Computed values

transition-state theory on rev-vdW-DF2//r²SCAN+rVV10 (no better than guessing on published processes) run on TiN(111), with a full layer of O in the places of the next N, and H on one O in three versus methylated amorphous SiO2 (a model of SiOCH), with 2.8 Si-CH3 and 1.4 OH per nm², initial uptake of bis(ethylcyclopentadienyl)ruthenium after the inhibitor (dimethylamino)trimethylsilane (100 Pa; a layer with a one-molecule gap in each cell wherever it stays, which leaves SiOCH with none), at 10 Pa precursor (remark: this method missed its lab check on sticking probabilities; first steps on ideal surfaces, not a film's selectivity; one patch of a glass that a learned potential made; the limits are for a further step that takes 1 s or no time; the slab may have a lower form; this approach missed its lab check on selectivity; uptake on SiOCH may be too high; uptake on oxidised TiN is rough) finished: lower limit of log10 of the uptake rate on oxidised TiN over that on SiOCH (150 °C) = 1.0, upper limit of log10 of the uptake rate on oxidised TiN over that on SiOCH (150 °C) = 4